MnPb3K2O8 (R3m)
functional: HSE06
net magnetic moment μ: 0.00 μ_B/atom

YZnAl (P63/mmc)
functional: r2SCAN
E_form: -0.52 eV atom⁻¹

C12TeF10 (P21)
functional: r2SCAN+D4
cell volume per atom: 13.3 Å³ per atom

SnHgK2Te4 (I-42m)
functional: r2SCAN
ρ: 5.36 g/cm3
ΔE vs. competing phases: -15 meV per atom
E_coh per atom: 2.51 eV atom⁻¹

Sc4Ba3O9 (R-3m)
functional: r2SCAN+rVV10
ρ: 5.36 g/cm3
ΔE vs. competing phases: -20 meV per atom
E_coh per atom: 6.67 eV atom⁻¹

SrCa2P2O8 (R-3m)
functional: r2SCAN
net magnetic moment μ: 0.00 μ_B/atom

Mg3Rh3Ge (R-3m)
functional: r2SCAN
cell volume per atom: 16.0 Å³ per atom

Mn4N3 (I4/mmm)
functional: r2SCAN
remark: not an altermagnet
current spin polarization along the optimal direction: 0.00 %
max. AM spin splitting: 0.00 eV
mean altermagnetic spin-splitting energy ⟨ΔE⟩: 0.000 eV